DFT results

Calculations on ZnSc2N2F2 (F-43m) with GGA-PBE yield a shear modulus (Hill average) of 37.17 GPa, a Young's modulus (Hill average) of 98.95 GPa, an elastic constant C11 of 130.3 GPa, an elastic constant C12 of 81.35 GPa, an elastic constant C44 of 49.16 GPa and a highest zone-centre vibration of the computed cell of 651.9 cm⁻¹.